First-principles data

GaAl2P2As [P3m1, #156], (11-20)-oriented surface, 5.9 Å thick film | PBEsol | surface formation energy: 0.9 J/m2
lutetium fluoride [P-3m1, #164], (11-20)-oriented surface, 7.7 Å thick film | PBEsol | surface formation energy: 0.5 J/m2
RuNiSi4 [C2/m, #12], (100)-oriented surface, 6.3 Å thick film | PBE | surface formation energy: 1.2 J/m2
ordered CuIn0.5Ga0.5O2 [P-3m1, #164], (11-20)-oriented surface, 6.4 Å thick film | SevenNet-0 (machine-learned potential) | surface formation energy: 0.6 J/m2